Simulation summary

F/a-HfO2 at 6.7 F atoms nm⁻², surface Hf atom (bonded to 7 O, and to O of the adsorbate; 4.6 Å below the adsorbate-free surface's top heavy atom) beside reacted HCOOH (split into CHO2 (on Hf) and H (on O)), coverage 0.84 per nm²
functional: PBEsol ΔSCF on r2SCAN+rVV10 geometries
remark: its lab check passed, but had no case like this; one small patch, and a learned potential made the glass; the surface is metastable, as it has a lower form; its calibration, in a metal, may not carry over; other products may be lower; less sure for a transition metal in a compound
Hf 4f7/2 BE (vs. E_vac of the adsorbate-free surface, one-point calibration to experiment): 21.38 eV